Computed values

r2SCAN+rVV10 predicts that MnSn<sub>5</sub>Se<sub>6</sub> (001) [C2/m] (a half-occupied layer of Sn termination above Se) has a magnetization integrated within the sphere around each topmost Mn atom of 4.36 μ_B.
r²SCAN gives the (0001) surface of B82-Zr2Al [P63/mmc] (ending in Zr over ZrAl) a vacuum work function of 2.89 eV.